DFT results

Within PBEsol, the (110) surface of Ti8C2N3 in C2/m (5.1 Å film) is found to have a mean density of states in a window of roughly ±0.2 eV centred on E<sub>F</sub> of 1.188 states/eV per atom.

A (110)-oriented surface of In<sub>3</sub>Sc<sub>2</sub> in P4/m, No. 83 (10.0-Å-thick slab) was studied in r2SCAN, where its work function Φ equals 3.47 eV.

Al<sub>4</sub>Co<sub>2</sub>Sc<sub>3</sub> in P-6, No. 174 was studied in PBEsol+DMFT, where its largest long-lived d-shell local moment in the paramagnetic state equals 0.374 μB and its largest unscreened (instantaneous) d-shell local moment equals 1.422 μB.

Within r2SCAN, GaInPt in F-43m, No. 216 is found to have an excess enthalpy over a mechanical mixture of Fm-3m PtIn<sub>2</sub> and Fm-3m PtGa<sub>2</sub> of 56.72 meV atom⁻¹.

Within r2SCAN, a (111)-oriented surface of Nb in Fd-3m, No. 227 (15.4-Å-thick slab) (remark: doubtful) is found to have a mean density of states in a window of roughly ±0.2 eV centred on E<sub>F</sub> of 0.839 states/eV per atom.

A (110)-oriented surface of Rb<sub>2</sub>Te<sub>5</sub> in C2/m, No. 12 (13.5-Å-thick slab) was studied in GW (G₀W₀@r2SCAN), where its theoretical lowest direct band-gap energy E<sub>dir</sub> equals 2.081 eV.

Within LDA, In substituting for Ga in GaAl2Sb3 in P2 (1 in 4) is found to have a theoretical widest DOS gap near the Fermi level E<sub>F</sub> of 0.537 eV and a theoretical HOMO-LUMO gap of 0.537 eV.

A (100)-oriented surface of Ruddlesden-Popper O<sub>4</sub>Sr<sub>2</sub>Ti (5.8-Å-thick slab) was studied in HISS, where its theoretical lowest direct band-gap energy E<sub>dir</sub> equals 4.188 eV.

FeSb<sub>3</sub>Te<sub>4</sub>Y<sub>8</sub> in R-3m, No. 166 was studied in PBEsol, where its mean atomic volume equals 27.8 A^3/atom.

Within r2SCAN, a La<sub>Y</sub> center in Mg<sub>2</sub>Pd<sub>3</sub>Y in P4/mmm, No. 123 (1 in every 4 substituted) is found to have a unit cell dimension a of 3.300 Å, a lattice constant c of 9.870 Å, a ⟨d⟩ from the doped site to its 14 NNs of 3.174 Å and a relative change in mean atomic volume of 1.287 %.

Within PBEsol, a V<sub>Si</sub>[0] center (site 2 of 3) in GaLa<sub>2</sub>Rh<sub>3</sub>Si<sub>4</sub> in P-4m2, No. 115 (30 atoms per supercell) is found to have a mean density of states in a window of roughly ±0.4 eV centred on E<sub>F</sub> of 0.572 states/eV per atom.

Within r2SCAN, Zn substituting for Cu (3-fold site) in TiCu3O4 in Cm (1 in 9) (remark: doubtful: the average over energy may be far from the value at the Fermi level itself, and can even change the other way) is found to have a mean density of states in a window of roughly ±0.4 eV centred on E<sub>F</sub> of 0.336 states/eV per atom.

A (110)-oriented surface of AgIn<sub>2</sub>Sc<sub>3</sub> in P4/mmm, No. 123 (9.5-Å-thick slab) was studied in PBEsol, where its work function Φ equals 3.85 eV.

Within HSE06, a (11-20)-oriented surface of HgSSn in P3m1, No. 156 (7.9-Å-thick slab) is found to have an E<sub>vac</sub> − E<sub>CBM</sub> of 3.46 eV.

Within MACE-MPA-0 (machine-learned potential), CoFe<sub>4</sub>Si in P4/mmm, No. 123 is found to have a ΔH<sub>f</sub> of -0.16 eV/atom.

V<sub>8</sub>W in I4/mmm, No. 139 was studied in r2SCAN, where its mean atomic volume equals 13.5 A^3/atom.